Formula  Space group  System  expt.  Functional  Remark  Result
Nb2WCN2  No. 38  -  -  r2SCAN meta-GGA  -  density of states within about 0.2 eV of the Fermi energy 0.155 states/eV per atom
YAuSe2 (yttrium gold selenide)  No. 12  -  -  PET-OMAD-S (machine-learned potential)  -  atomic volume 29 Å³ per atom
AuAg2Zn intermetallic  No. 123  -  -  HSE06 hybrid DFT  -  density of states within about 0.2 eV of the Fermi energy 0.291 states/eV per atom; mean Fermi velocity ⟨vF⟩ 11.10 10⁵ m/s
Ca2P2O7  C2/m  -  Ca2P2O7 (phase not stated): formation enthalpy = -3338.8 kJ/mol (single crystal, 298 K)  r2SCAN meta-GGA  -  E_f -3.0 eV per atom
Fr2RbH3 (francium rubidium hydride)  No. 139  -  -  r2SCAN meta-GGA  -  lowest Γ-point phonon frequency excluding acoustic modes (imaginary reported as negative) 23.66 cm^-1; direction-averaged optical dielectric constant 3.028; long-wavelength index of refraction (isotropic average) 1.740; optical anisotropy Δn (ne − no) -0.012
zinc tin phosphide  No. 115  (001) plane strained biaxially by +1.6%  -  DFT (PBEsol)  without LO-TO splitting  top zone-centre optical mode 322 cm^-1
Ba2MgO2I2  No. 139  -  -  SevenNet-0 (machine-learned potential)  -  lowest Γ-point phonon frequency excluding acoustic modes (imaginary reported as negative) 42.71 cm^-1
Ba2Cd2O2SeTe  No. 156  -  -  r2SCAN meta-GGA  -  electron effective mass m* 0.24 m0
Mg2ZnO3 (magnesium zinc oxide)  No. 187  (0001) plane strained biaxially by +1%  -  r2SCAN meta-GGA  -  strain-induced change in total energy 1.661 meV/atom; mean in-plane stress σ∥ (positive = tensile) 2.441 GPa
Ni2CrS4  I-42m  -  -  r2SCAN+rVV10  -  atomic volume 18 Å³ per atom
ZrWTiN2 (zirconium tungsten titanium nitride)  No. 9  -  -  DFT (PBEsol)  -  Debye temperature from elastic constants 549.5 K
ordered Cs0.5Rb0.5LiHgTe2  No. 35  -  -  DFT (PBEsol)  -  polycrystalline longitudinal sound velocity 2.113 km s⁻¹; S-wave velocity of the polycrystalline material 1.118 km s⁻¹; Debye temperature from elastic constants 114.7 K
V2Fe intermetallic  No. 164  -  -  HSE06 hybrid DFT  -  bulk elastic modulus 248 GPa
CdZnSnSe4 (cadmium zinc tin selenide)  No. 82  (001) plane strained biaxially by +1%  -  DFT (PBEsol)  doubtful  direction-averaged optical dielectric constant 8.718; long-wavelength index of refraction (isotropic average) 2.953
ZrHfAg intermetallic  No. 129  -  -  r2SCAN meta-GGA  -  electron-phonon resistivity at 300 K 57 μΩ·cm
Ti8Mo2NiPt intermetallic  No. 139  (100) plane strained biaxially by -0.75%  -  PET-OMAD-S (machine-learned potential)  without LO-TO splitting  top zone-centre optical mode 288 cm^-1